First-principles data

We ran r2SCAN0 on rhombohedral BaSr2In3Sn3H3 (space group R3) and found that its calculated VBM–CBM gap is 1.63 eV.